DFT results

Ag₅Al₃ (space group I4mm), Li(Ag) center (site 2 of 4), x_Li = 5% | r2SCAN | density of electronic states g(E) within roughly 0.4 eV on either side of the Fermi level 0.218 states/eV per atom
BaCd (space group Pmma) | PBEsol | compression modulus 24 GPa
AgAl₅ (space group P-3m1) | PBEsol | calculated energy band gap 0.00 eV
wolframite-type MgMoO₄ (space group P2/c), Pd(Mg) center, sublattice concentration 1/4 | r2SCAN | net spin magnetisation per cell 2 Bohr magnetons | largest local magnetic moment (spin contribution) 1.244 Bohr magnetons
ZrWCoSi2 (space group I-4m2) | HSE06 | calculated energy band gap 0.00 eV
Ti₂MnTe₆ (space group P-3m1) | rVV10 | cell length a 3.840 Å | unit-cell edge length c 19.39 Å
Ca2Mg4Zn (space group R-3m) | PET-MAD-S 1.6 (machine-learned potential) (remark: without LO-TO splitting) | top zone-centre optical mode 254 1/cm
Sc₂GeTe₄ (space group P-1) | r2SCAN | average volume per atom 30.0 Å³ per atom
ZrNbMn₄ (space group F-43m), Pb(Nb) center, sublattice concentration 1/4 | HSE06 (remark: doubtful) | net spin magnetisation per cell 52.02 Bohr magnetons
CaAuGa (space group C2/m), (001) surface, 10.7 Å film | r2SCAN | nearest-neighbor distance averaged over all atoms 2.730 Å | film thickness measured between the outermost atomic centers 8.653 Å | minimum atomic pair distance r_min 2.529 Å
Pt3Cu (space group R-3m) | MEAM (force field) | average volume per atom 14.4 Å³ per atom
HfTi₂ZrO (space group P4/mmm) | LDA (remark: doubtful: it includes the strain energy of another functional's geometry) | alloy formation enthalpy from the Pm-3m parent compounds Hf₃ZrO and Ti₃ZrO 12.16 meV/atom
ZnIn2 (space group Fm-3m), Ge substituting for In, 1 in 16 | PBEsol (remark: doubtful) | substitution energy E_sub 0.34 eV
weberite-type Na₂NiCrF₇ | LDA+U | total magnetic moment per atom 0.45 μ_B/atom
YZrAs (100) surface (space group I4/mmm), 8.1 Å thick | HSE06 | density of electronic states g(E) within roughly 0.2 eV on either side of the Fermi level 0.680 states/eV per atom
LaYBC2 (space group I4mm), (100) surface, 5.6 Å film | r2SCAN | calculated energy band gap 0.00 eV
AgGaP₂S₆ (space group C2) | LDA (remark: doubtful: it includes the strain energy of another functional's geometry) | formation energy per atom -0.40 eV per atom
Ti₂Rh₃Cu (space group P-3m1), Ti(Cu)⁰ center, relative to the pure elements, supercell of 36 atoms | PBEsol | E_form -0.50 eV
BaSr₂In₃Sn₃H₃ (space group R3) | PET-OMAD-S (machine-learned potential) | compression modulus 36 GPa
MnGaSn (space group I4/mmm), (001) surface, 12.2 Å film | LDA | E_vac − EF 4.81 eV
Cd2SSe (space group Pmmn), (100) surface, 5.8 Å film | PBEsol | specific surface energy 0.76 J m⁻²
Sc₂Hf₂N₃ (space group P-1), Sc(Hf)⁰ center, relative to the pure elements, supercell of 28 atoms | SevenNet-l3i5 (machine-learned potential) | E_form -0.25 eV
Y₈GaGe₃Te₄ (space group R-3m), Te(Y)⁰ center (next to 3 Ge and 3 Te), cell size N_atoms = 32 | LDA | density of electronic states g(E) within roughly 0.4 eV on either side of the Fermi level 0.426 states/eV per atom
Sb₂STe₂ (space group Pm) | rVV10 | formation energy per atom -0.19 eV per atom